When intermetallic Y2HgAl (space group #123) is calculated with DFT-PBEsol, the DOS near EF (about ±0.2 eV) is 0.605 states/eV per atom, the mean magnitude of the group velocity on the Fermi surface is 3.527 10⁵ m/s, the arithmetic mean of the Voigt and Reuss shear moduli is 33.74 GPa, the polycrystalline Young's modulus (Hill) is 87.38 GPa, the elastic stiffness constant C11 is 95.84 GPa and the elastic stiffness constant C12 is 51.61 GPa.
When intermetallic ScPtAuCu (space group #47) (+2.25% biaxial strain in the (001) plane) is calculated with MS1, the DOS near EF (about ±0.2 eV) is 0.440 states/eV per atom, the mean magnitude of the group velocity on the Fermi surface is 5.446 10⁵ m/s, the E(ε) − E(0) is 7.888 meV per atom and the mean in-plane stress (negative in compression) is 4.283 GPa.
When Ag4TeS5 (space group #87) (at 2.5 GPa) is calculated with DFT-r2SCAN, the DOS near EF (about ±0.2 eV) is 0.447 states/eV per atom.
When Ir5Ni3 (space group I-4m2) (-2.4% biaxial strain in the (001) plane) is calculated with TM, the DOS near EF (about ±0.2 eV) is 1.466 states/eV per atom.